Calculated properties

Task: estimate the AM05 result for Cu1 Mn1 Pt8 (space group P4/m, #83) (remark: not the ground state).
Answer: DOS near E_F (about ±0.4 eV) 1.114 states/eV per atom, spin polarization near E_F 6.99 % and largest atomic spin magnetic moment 3.662 μB

Task: estimate the r2SCAN+D3(BJ) result for Ti2WMoS2Se6 (space group Pmm2) (-1% biaxial strain in the (010) plane).
Answer: wavenumber of the lowest-lying optical phonon at the Brillouin zone centre (negative if imaginary) 22.57 cm^-1

Task: estimate the PBEsol result for TiSiO4 (space group F-43m).
Answer: m_e* 3.57 m0

Q: What does r²SCAN give for L12 trinickel aluminide (+1% uniaxial strain along [001])?
A: The wavenumber of the lowest-lying optical phonon at the Brillouin zone centre (negative if imaginary) is 216.2 cm^-1.

Q: What does PBEsol give for Al1 Ca2 O6 Ta1 (space group Fm-3m, #225)?
A: The calculated minimum direct energy gap is 3.592 eV.

Task: estimate the AM05 result for In1 Mg1 Pd1 Ru1 (space group F-43m, #216).
Answer: wavenumber of the lowest-lying optical phonon at the Brillouin zone centre (negative if imaginary) 157.8 cm^-1

Task: estimate the r²SCAN result for Ag1 Ni1 Pt1 W1 (space group I-4m2, #119).
Answer: ρ(300 K) 37 uOhm cm

Q: What does LDA give for Al1 Ge2 Mg1 Y1 (space group P3m1, #156)?
A: The V/N is 21 Å3/atom.